When AuPb4 (Ccce) (started as Aea2) is calculated with SevenNet-l3i5 (machine-learned potential), the E − E(Ccce) is 0.000 meV per atom.